* FeGa$_{2}$Al (P2$_{1}$/c, No. 14): r2SCAN meta-GGA E$_{f}$ -0.15 eV per atom